{"formula": "SrPbS2", "sg": "P4/mmm", "xc": "DFT-LDA", "average volume per atom [Å3/atom]": 25.7}
{"formula": "monoclinic Ga₂In₂TeS₅", "sg": "Cm", "xc": "r²SCAN+D3(BJ)", "average volume per atom [Å3/atom]": 24.1}
{"formula": "Co2Ni2AsP", "sg": "Imma", "xc": "r²SCAN", "average volume per atom [Å3/atom]": 11.6}
{"formula": "AlB2-type NbB₂", "case": "(10-10)-plane biaxial strain: -1.6%", "xc": "PET-OMAD-S (machine-learned potential)", "average volume per atom [Å3/atom]": 8.9}